DFT results

Formula  Space group  System  Functional  Result
LaRhO3  Pnma  -  the study of doping limits (r2SCAN, against HSE06's band edges)  Fermi-level limit for hole doping, measured upward from the top of the valence band -1.36 eV; n-type doping limit (E$_{CBM}$ − E$_{F}$) 0.45 eV
Bi1 Cs1 K1 S2  #7  -  r2SCAN+rVV10  net magnetization 0.0 μ_B/atom
BaTiO2(O2)  Pna21  -  HSE06 hybrid DFT  calculated bandgap 5.1 eV
C40 TaGe$_{2}$  -  (0001)-oriented surface  r2SCAN meta-GGA  γ$_{surf}$ 1.9 J/m²
Cd1 I4 Sn1  #164  -  r2SCAN+rVV10  average volume per atom 38 Å³/atom
Pb1 Se2 Sn1  #8  -  the RPA on parting layers (on PBEsol's orbitals, with vdW-DF3-opt2's spacing and relaxation)  RPA exfoliation energy 32.1 meV Å⁻²
Sc2Ni12Ge7  P-6  (11-21) surface, no spin  r2SCAN meta-GGA  γ$_{surf}$ 1.7 J/m²
Ga2Zr7N7  P4/nmm  neutral Ga vacancy, Ga-rich  r2SCAN meta-GGA  ΔE$_{f}$ -0.2 eV
Al4 Fe3 Ni1  #123  -  r2SCAN meta-GGA  net magnetization 0.0 μ_B/atom
Fe5 Ge6 Mg7 Mn5 O32  #2  -  r2SCAN+U  net magnetization 0.0 μ_B/atom
Ba1 Pb3 S4  #221  -  r2SCAN+rVV10  average volume per atom 28 Å³/atom
TiNb15Co16Ge12Si4  I-43m  (100) surface, no spin  r2SCAN meta-GGA  γ$_{surf}$ 2.6 J/m²
Cl1 H1 Hg1 O1 Se8 Zn8  #11  (001)-oriented surface  r2SCAN+rVV10  VBM depth below vacuum (semi-local functional) 6.89 eV; electron affinity at the semilocal level 5.51 eV
O3 Sb1 Sc1  #148  -  r2SCAN meta-GGA  electronic part of the relative permittivity at the r²SCAN level 3.76
As2 Ca2 Hg1 Se2 Sn3  #164  -  r2SCAN+rVV10  bulk modulus 36 GPa
BiCu2SbS4  P3m1  -  r2SCAN+D4  mass per unit volume 5.85 g/cm^3; E$_{hull}$ (compound itself excluded from the hull) 76 meV per atom